Simulation summary

Within r2SCAN, copper is found to have a lattice constant a of 3.577 Å. In the lab, it shows a = 3.61 Å (fcc, 298 K).

Sodium on the lithium site (site 2 of 2) in Cs2Li3GaO4 [Ibam, No. 72] (1 out of 12) was studied in SG4, where its substitution energy equals 1.19 eV.

Within PET-MAD-S 1.6+D3(BJ) (machine-learned potential), a neutral sulfur vacancy (site 2 of 4) in SnPt2S4Se2 [P3m1, No. 156] (36 atoms per supercell, pure elements as reference) is found to have a formation energy of 2.57 eV.

Within PET-OMat-S (machine-learned potential), Cr4MoWS4Se8 [Cm, No. 8] (remark: doubtful: it includes the strain energy of another functional's geometry) is found to have an energy of mixing from Cr2MoS2Se4 and Cr2WS2Se4 in the P3m1 structure of 2.551 meV/atom.

A (110) slab of chalcopyrite lithium aluminum telluride (d_slab = 15.7 Å) was studied in LDA (remark: doubtful: it includes the strain energy of another functional's geometry), where its surface energy equals 0.46 J/m².

HgB2SnO6 [R-3] was studied in PBEsol, where its mean electron effective mass equals 0.41 electron masses.

La6Pd6Ag6Al11Ga [Cmm2, No. 35] was studied in r2SCAN, where its lattice constant a equals 6.172 Å, its lattice constant b equals 18.73 Å and its lattice constant c equals 10.67 Å.

Within LDA, a two-dimensional (2D) nanosheet of SnGeSe4 [C2/c, No. 15] (2-layer) is found to have an ionization potential of 6.00 eV.